Simulation summary

BEEF-vdW gives ThCs2Br6 (Fm-3m, No. 225) an enthalpy of formation of -2.10 eV atom⁻¹.
optB88-vdW predicts that As at the Se position (As_Se) (next to 3 W) in ReW3Se4Te4 (Imm2, No. 44) (25% As) has a DOS within ~0.4 eV of EF of 0.419 states/eV per atom.
rev-vdW-DF2 predicts that the (100) face of Al2Pt2Ba (P4/nmm, No. 129) (8.9 Å film) (remark: doubtful: it includes the strain energy of another functional's geometry) has a specific surface energy of 0.99 J/m².
DFT-LDA predicts that a neutral missing Tl atom (v_Tl) in TlAgNa2F6 (R3, No. 146) (40-atom cell) has a total magnetization of the cell of 2.966 μ_B and a largest local magnetic moment (spin contribution) of 0.530 μ_B.
HSE gives Se at the O position (Se_O) (next to 2 Sb and 1 Sc) in ScSbO4 (C2/c, No. 15) (1 in 16) an a-axis length of 6.825 Å, a unit cell dimension b of 11.06 Å, a lattice constant c of 4.991 Å, an average nearest-neighbor distance at the 3-coordinate dopant site of 2.538 Å and a relative variation of the volume per atom of 8.222 %.
r2SCAN+rVV10 predicts that a neutral missing Al atom (v_Al) (next to 10 Al and 2 Mn) in Al5Mn (P-62m, No. 189) (36-atom cell) (remark: doubtful: the cell isn't fully relaxed) has a total magnetization of the cell of 1.851 μ_B and a largest local magnetic moment (spin contribution) of 2.583 μ_B.
PBE0 predicts that BaYF5 (C2/c) has a calculated widest DOS gap near the Fermi level EF of 10.34 eV and a calculated highest occupied to lowest unoccupied eigenvalue gap of 10.34 eV.
r2SCAN+SOC predicts that the (100) face of Zn2SrGeSi (I4mm, No. 107) (6.5 Å film) (remark: doubtful) has a DOS within ~0.2 eV of EF of 0.416 states/eV per atom.
r²SCAN predicts that a neutral Te-on-Ge antisite (Te_Ge) in Y8Ge3SbTe4 (R-3m, No. 166) (32-atom cell) has an average outward breathing displacement of the defect's nearest neighbours of 0.165 Å and a max. displacement of host atoms of 0.175 Å.
GGA-PBEsol gives AlGa2Ni4Y (R-3m, No. 166) an a-axis length of 4.017 Å, a lattice constant c of 24.01 Å, a crystallographic density Dx of 7.277 g cm⁻³, a mean distance to the closest neighbouring atom of 2.428 Å and a shortest interatomic distance d_min of 2.299 Å.
r²SCAN gives a neutral missing B atom (v_B) in CoFeLaB2 (I-4m2, No. 119) (25-atom cell) a DOS within ~0.4 eV of EF of 0.570 states/eV per atom, a spin polarization P close to the Fermi level of -24.77 %, a total magnetization of the cell of 5.228 μ_B and a largest local magnetic moment (spin contribution) of 2.317 μ_B.
r2SCAN+SOC predicts that Mg at the Ag position (Mg_Ag) in AgPt6W (P4/mmm, No. 123) (1 in 4) has a substitutional energy of -2.30 eV.
GGA-PBEsol gives Zr substituting for Nb in NbPd2 (Immm) (1 in 9) a DOS within ~0.4 eV of EF of 0.633 states/eV per atom.
PBEsol+D3(BJ) predicts that InMgLiO3 (Imm2, No. 44) (remark: doubtful: it includes the strain energy of another functional's geometry) has an enthalpy of formation of -2.18 eV atom⁻¹.
OFR2 predicts that the (010) face of Al5GaCo6 (Cmmm, No. 65) (18.0 Å film) has a DOS within ~0.2 eV of EF of 0.470 states/eV per atom.
r²SCAN predicts that the (001) face of Sn2IrEu (Cmcm, No. 63) (11.2 Å film) has a net spin moment of 1.74 Bohr magnetons per atom.
HISS gives LaCoBC (P4/nmm) a calculated VBM–CBM gap of 0.00 eV.
r2SCAN+rVV10 predicts that SnAg2Sc2S6 (C2/m, No. 12) has a calculated direct band gap of 1.129 eV.
PET-OMAD-S (machine-learned potential) gives InGa3As2Sb2 (Cmm2) an enthalpy of formation of -0.16 eV atom⁻¹.
N12 predicts that a neutral missing Se atom (v_Se) (next to 3 In and 1 Sb) in In4AgSbSe8 (R3m, No. 160) (28-atom cell) has a DOS within ~0.4 eV of EF of 0.109 states/eV per atom.
MACE-MPA-0 (machine-learned potential) predicts that a neutral missing In atom (v_In) (site 3 of 3) in BiIn7Au4 (P-43m, No. 215) (24-atom cell, from the pure elements) has a formation enthalpy of 0.93 eV.
GGA-PBEsol gives the (10-10) face of Al5NiSc3 (P-62m, No. 189) (17.3 Å film) a WF of 3.83 eV.
r²SCAN predicts that AgPd2Ca3 (P4/mmm, No. 123) has a V/N of 22.7 A^3/atom.
GAM predicts that a neutral missing Sn atom (v_Sn) (site 2 of 5) in Sn5Ge9Si2 (Cm, No. 8) (48-atom cell, from the pure elements) (remark: doubtful: it includes the strain energy of another functional's geometry) has a formation enthalpy of -1.10 eV.